First-principles data

ordered Zr$_{0.5}$Ti$_{0.5}$Si$_{2}$ [Amm2, no. 38]; DFT-LDA; density of states within about 0.2 eV of the Fermi level 0.231 states/eV per atom